Calculated properties

Calculations on a (010)-oriented surface of C54 titanium disilicide (Fddd, No. 70) (slab thickness = 6.2 Å) with DFT (PBE) yield a work function of 4.7 eV. As measured, TiSi2 (Fddd) has a work function of 3.95 eV.

Calculations on a (100) film of GaAl3 (about 13 Å thick ({211} on the underlying cubic axes)) with DFT (PBEsol) yield a work function of 4.3 eV.